DFT results

Task: estimate the LAK on r2SCAN geometries result for a Zn atom (bonded to 5 O; to 4 O without the defect; 3.35 Å from the defect) at interstitial H (charge -1; as H on metal; nearest metals In at 1.9 Å, Ga at 2.0 Å, Zn at 2.6 Å, Ga at 3.1 Å and Zn at 3.4 Å) in InGaZnO₄ (amorphous) (remark: such values missed their lab check; a learned potential made the glass; usually not the lowest form at this charge).
Answer: nuclear quadrupole coupling constant C_Q of ⁶⁷Zn -28.7 MHz